Within DFT-PBEsol, wolframite-type nickel(II) molybdate [P2/c] (uniaxial [100] strain of -1.2%) (remark: not the ground state) is found to have an average volume per atom of 10.2 Å^3/atom.

Within r²SCAN+rVV10, orthorhombic Au2 Ga1 Sn1 Sr1 [Imm2] is found to have an average volume per atom of 22.7 Å^3/atom.

Cu2InGaTe4 [I-4] (at 8 GPa) was studied in DFT-PBEsol, where its average volume per atom equals 25.1 Å^3/atom.

Within DFT (r2SCAN), tetragonal Cu1 Ru1 Zn1 [P4/nmm] is found to have an average volume per atom of 12.9 Å^3/atom.